Calculated properties

rev-vdW-DF2 predicts that the reaction Mo(CH2CHCH2)Cp(CO)2* → MoCp(CO)2* + CH2CHCH2* on Mo(110) precovered with 1.7 CH2CHCH2 per nm² (slab area 1.75 × 10⁻¹⁴ cm² per cell) has a d$_{TS}$(Mo-C), breaking bond of 2.94 Å, a ν$_{imag}$ of the transition state (magnitude, slab frozen) of 84 1/cm, a q$_{Bader}$(ads) at the TS of -2.58 e and a zero-point energy correction to the forward activation energy of -0.02 eV.